{"formula": "15R-SiC", "sg": "R3m", "case": "S substituting for C (site 2 of 5), 1 in 35", "xc": "optB88-vdW", "remark": "doubtful: it includes the strain energy of another functional's geometry", "energy of substitution [eV]": 3.57}
{"formula": "HfSe", "sg": "I4_1md, No. 109", "case": "Bi_Hf, 1/18 substitution", "xc": "mBEEF", "remark": "doubtful: it includes the strain energy of another functional's geometry", "energy of substitution [eV]": 4.20}
{"formula": "Au2InSn3", "sg": "P-6m2, No. 187", "case": "Sb_Sn (site 4 of 4), 1/18 substitution", "xc": "r²SCAN+D3(BJ)-ATM", "remark": "doubtful", "energy of substitution [eV]": 0.20}
{"formula": "Zn3Mo2O9", "sg": "P2_1/m, No. 11", "case": "As_Mo (site 2 of 2), 1/4 substitution", "xc": "r2SCAN meta-GGA", "energy of substitution [eV]": 4.75}
{"formula": "HfZrCS", "sg": "P-6m2, No. 187", "case": "P_S (next to 6 Hf), 1/8 substitution", "xc": "GGA-PBEsol", "energy of substitution [eV]": 0.87}
{"formula": "luzonite Cu3AsS4", "case": "Ir_As, 1/4 substitution", "xc": "SevenNet-0 (machine-learned potential)", "energy of substitution [eV]": -0.25}
{"formula": "Sr5Se4Te", "sg": "I4/m", "case": "S substituting for Se, 1 in 16", "xc": "vdW-DF3-opt2", "remark": "doubtful: it includes the strain energy of another functional's geometry", "energy of substitution [eV]": -0.25}
{"formula": "Zr3TaCr8", "sg": "Cm, No. 8", "case": "Y_Zr (next to 12 Cr, 3 Ta and 1 Zr), 1/9 substitution", "xc": "r2SCAN meta-GGA", "energy of substitution [eV]": 1.79}
{"formula": "Y3CuSiS7", "sg": "P6_3, No. 173", "case": "As_S (site 2 of 3), 1/14 substitution", "xc": "r2SCAN meta-GGA", "energy of substitution [eV]": 2.89}
{"formula": "fluorite-type CoSi2", "sg": "Fm-3m", "case": "Ni substituting for Si, 1 in 32", "xc": "optB86b-vdW", "remark": "doubtful: it includes the strain energy of another functional's geometry", "energy of substitution [eV]": 1.13}
{"formula": "4Hc-TaSe2", "case": "W_Ta (site 1 of 2), 1/12 substitution", "xc": "HSE06+D3(BJ)", "energy of substitution [eV]": 1.08}
{"formula": "CsZn2BO3Cl2", "sg": "R32, No. 155", "case": "F_O, 1/12 substitution", "xc": "GGA-PBEsol", "energy of substitution [eV]": 2.20}